Computed values

We ran PBEsol + non-self-consistent spin-orbit coupling on rescaled r2SCAN geometries on a free-standing 0.44 nm thick (0001) film of NbSi2 [P6222] (2 atomic layers, 300 K, current along [10-10]) (remark: not checked against measurements) and found that its ratio to the bulk's conductivity (at the same constant relaxation time) is 2.56.